Computed values

According to PET-OMat-S (machine-learned potential), a neutral V vacancy (site 5 of 7) in V13Cr3 [Amm2] (32-atom cell, Cr-rich) has a formation energy of 2.8 eV.
According to PBEsol, the neutral antimony self-interstitial in ordered Hf₀.₅Zr₀.₅Sb₀.₅As₀.₅ [#164] (relative to the pure elements, supercell of 32 atoms) has a formation energy of 4.3 eV.
At the r2SCAN level, a neutral O vacancy (next to 1 Te) in SrTeO4 [C2/c] (24-atom cell, from the pure elements) shows a formation energy of 1.7 eV.
According to LDA, a neutral missing gallium atom (site 1 of 3) in ordered BaMg₀.₅Zn₁.₅Ga₂ [#115] (relative to the pure elements, supercell of 30 atoms) (remark: doubtful: it includes the strain energy of another functional's geometry) has a formation energy of 1.4 eV.